## Cu (Fm-3m), step running along the [1-12] direction on the (110) facet, no reconstruction, monolayer-high
LDA on rescaled PBEsol geometries results
remark: the same calculation in r2SCAN+rVV10 missed its lab check; not converged with the slab's thickness or the k-mesh; sensitive to numerical error, as the lowest step costs so little
step energy ratio β/β_[1-10] (per unit length): 11.59

## Ti (P6_3/mmc), non-close-packed step running along [1-100] on the (0001) surface, no reconstruction, monolayer-high
DFT-PBEsol results
remark: the same calculation in r2SCAN+rVV10 missed its lab check
ratio of this step's energy per length to that of the close-packed steps (A and B in turn): 1.23
formation energy per unit step length extrapolated to the non-interacting step limit from terrace widths between 2.9 and 8.0 Å: 95.1 meV/Å

## CoSi2, type A step (close-packed edge, {100}-type riser) between (111) terraces, CaF2-type, no reconstruction, step one layer high
LDA on rescaled PBEsol geometries results
remark: the same calculation in r2SCAN+rVV10 missed its lab check
ratio of this step's formation energy per length to that of the close-packed B-type step with a triangular microfacet: 1.27
formation energy per unit step length extrapolated to the non-interacting step limit from terrace widths between 5.4 and 15.2 Å: 227.8 meV/Å